| crystal | symmetry | case | theory | remark | result |
|---|---|---|---|---|---|
| amorphous In-Ga-Zn-O (In:Ga:Zn = 1:3:2) | - | O atom (neighbours Ga at 1.75 Å (which has 3 O), Ga at 1.86 Å (4 O); 2.83 Å from the defect) at an O vacancy holding one H (charge +1; as H on metal; the missing O was bonded to 2 Ga and 1 Zn; nearest metals Ga at 1.9 Å, Zn at 1.9 Å, Ga at 2.4 Å, Ga at 3.7 Å and Zn at 3.9 Å) | LAK ΔSCF on r2SCAN geometries | not checked against measurements; a learned potential made the glass; without the cell's charged background, about 0.2 eV higher per unit of positive charge | ΔBE(O 1s) relative to the O mean in the defect-free film 0.27 eV |
| tetragonal (P42/nmc) HfO2 with Gd on 6.25% of the cation sites, Ti on 3.12% of the cation sites and compensating vacancies on 1.56% of the O sites | - | stress-free, one quasi-random Hf29Gd2TiO63 cell | HSE06 on r2SCAN+rVV10 geometries | not checked against measurements; 4f levels left out | highest occupied level relative to that of the polar Pca2_1 phase, aligned at the anions -0.11 eV; CBM position referenced to the CBM of the polar Pca21 phase, using anion alignment 0.93 eV |
| BN | F-43m | O on N's site, charge +1, no free-carrier scattering, 1e20 defects/cm³ | HSE06 (partly with r2SCAN force constants) + T-matrix and Boltzmann transport | the same calculation in r2SCAN missed its lab check on dopants that give free carriers; the defect's scattering is probably a little low | phonon thermal conductivity at 300 K with mean free paths limited to 20 nm by boundary scattering 64.0 W/(m·K); phonon thermal conductivity at 300 K with mean free paths limited to 100 nm by boundary scattering 187 W/(m·K); phonon thermal conductivity at 300 K with mean free paths limited to 1000 nm by boundary scattering 448 W/(m·K) |
| amorphous In-Ga-Zn oxide (In:Ga:Zn = 3:1:1) | - | O atom (bonded to 3 In and 1 Zn at 2.03 to 2.27 Å), defect-free, quenched sample 3 | HSE06 on r2SCAN geometries | such values missed their lab check; a learned potential made the glass | ¹⁷O C_Q 3.43 MHz |